Within derived from HSE06, and from the study of doping limits (r2SCAN+rVV10, against HSE06's band edges), Rb₂PtBr₄ (space group No. 123) is found to have a span between the two doping limits of 1.41 eV.

Within derived from HSE06, and from the study of doping limits (r2SCAN+rVV10, against HSE06's band edges), Li₃VS₄ (space group No. 215) is found to have a span between the two doping limits of 1.87 eV.

Rb₂PdBr₄ (space group No. 123) was studied in derived from HSE06, and from the study of doping limits (r2SCAN+rVV10, against HSE06's band edges), where its span between the two doping limits equals 1.27 eV.

Zn2GaSe3I (space group P1) was studied in derived from HSE06, and from the study of doping limits (r2SCAN+rVV10, against HSE06's band edges), where its span between the two doping limits equals 0.91 eV.